First-principles data

Compound & Symmetry & Case & Method & Remark & Result & lab value \\
\hline
OsTe₂ & Pa3̄ & - & revPBE & doubtful & DOS near EF (about ±0.4 eV) 0.097 states/eV per atom & - \\
Li7Mg & P-6m2 & - & revPBE & - & DOS near EF (about ±0.4 eV) 0.453 states/eV per atom & - \\
β-La & - & - & PBEsol & - & DOS near EF (about ±0.4 eV) 1.628 states/eV per atom & - \\
rock salt HfC & Fm3̄m & - & optB88-vdW & - & DOS near EF (about ±0.4 eV) 0.141 states/eV per atom & - \\
Ni2RuGa3 & P-3m1 & - & LDA & - & DOS near EF (about ±0.4 eV) 0.554 states/eV per atom & - \\
TiNbC₂ & P4/nmm & superlattice with 2/2 periodicity & PBEsol & - & DOS near EF (about ±0.4 eV) 0.298 states/eV per atom & - \\
TiRh₃ & Pm3̄m & - & LDA & - & DOS near EF (about ±0.4 eV) 0.876 states/eV per atom; G_Hill 150.7 GPa; modulus of elasticity (Hill average) 382.6 GPa; C11 411.7 GPa; C12 209.0 GPa; C44 196.7 GPa & - \\
IrRhAl₂ & P4/mmm & superlattice with 1/1 periodicity & PBEsol & - & DOS near EF (about ±0.4 eV) 0.269 states/eV per atom; G_Hill 105.7 GPa; modulus of elasticity (Hill average) 274.8 GPa; Drude plasma energy ħω_p averaged over directions 4.487 eV; basal-plane Drude plasma energy ħω_p 4.520 eV; Drude ħω_p (c-axis component) 4.422 eV & - \\
ordered YSb₀.₅P₀.₅ & P4/mmm & - & PBEsol & - & DOS near EF (about ±0.4 eV) 0.139 states/eV per atom; G_Hill 46.77 GPa; modulus of elasticity (Hill average) 116.2 GPa; largest normal-mode wavenumber at the simulation cell's Brillouin-zone center 221.0 1/cm; mixing enthalpy with respect to Fm3̄m YSb and Fm3̄m YP 113.4 meV/atom; Poisson's ratio (Voigt–Reuss–Hill average) 0.243 & - \\
rhombohedral Bi & - & - & r2SCAN+D3(BJ) & doubtful & DOS near EF (about ±0.4 eV) 0.133 states/eV per atom & - \\
pyrite-type NiAs₂ & - & - & r2SCAN+rVV10 & - & DOS near EF (about ±0.4 eV) 0.229 states/eV per atom & - \\
Sc3Pt2Au & P-3m1 & - & AM05 & - & DOS near EF (about ±0.4 eV) 0.677 states/eV per atom; mixing enthalpy with respect to Pm3̄m ScAu and Pm3̄m ScPt 5.551 meV/atom & - \\
ordered Sr₀.₅Ca₀.₅ & P4/mmm & - & r2SCAN & - & DOS near EF (about ±0.4 eV) 1.145 states/eV per atom; mixing energy relative to Ca and Sr in the Fm3̄m structure 16.55 meV/atom & - \\
In₂SbN & P4̄m2 & - & PBE & - & DOS near EF (about ±0.4 eV) 0.441 states/eV per atom & - \\
AlB2-type HfB₂ & - & - & TPSS & - & DOS near EF (about ±0.4 eV) 0.087 states/eV per atom & - \\
face-centered cubic Ag & - & - & PBEsol & - & DOS near EF (about ±0.4 eV) 0.278 states/eV per atom; G_Hill 36.01 GPa; modulus of elasticity (Hill average) 98.29 GPa; C11 146.6 GPa; C12 108.3 GPa; C44 54.92 GPa & shear modulus 30.3 GPa (293 K, isotropic aggregate), Young's modulus 76 GPa (fcc, 293 K), C11 120 GPa (fcc, single crystal, 298 K), C12 93.7 GPa (single crystal, 300 K, adiabatic), C44 45.4 GPa (cubic, 298 K) \\